Simulation summary

When anti-K2NiF4-type Sr$_4$P$_2$O is calculated with hybrid DFT (HSE06), the E$_f$ is -1.65 eV atom⁻¹.
We ran hybrid DFT (HSE06) on CaMg4CdN4 in P-3m1 and found that its theoretical minimum direct band gap is 2.33 eV.
When Rb2BaI4 in I-42d is calculated with r2SCAN+rVV10, the net spin moment is 0.00 Bohr magnetons per atom.
When orthorhombic Rb$_2$SnO$_3$ in Cmc2$_1$ is calculated with DFT (PBE), the average volume per atom is 20.1 Å3/atom.